Zr₂Nb₂CoIrSi₄ (space group C222)
functional: r²SCAN
volume per atom: 16.3 Å^3/atom

MgCd3O4 (space group P-43m), -1.5% uniaxial strain along [110]
functional: HSE12
volume per atom: 14.9 Å^3/atom

ZrHfNb2N4 (space group P3m1)
functional: OFR2
volume per atom: 11.1 Å^3/atom

ScPt₂Ga (space group P6₃/mmc)
functional: GGA-PBEsol
volume per atom: 16.8 Å^3/atom

Pd₂GeSb (space group Pmc2₁)
functional: r²SCAN
volume per atom: 18.5 Å^3/atom

Ti₄GaC₂S (space group P6̄m2)
functional: GGA-PBEsol
volume per atom: 12.7 Å^3/atom

Ba₂Ca₃Ge (space group R3̄m)
functional: GGA-PBEsol
volume per atom: 37.9 Å^3/atom

Sc₄YAl₃N₈ (space group R3m)
functional: r²SCAN
volume per atom: 10.6 Å^3/atom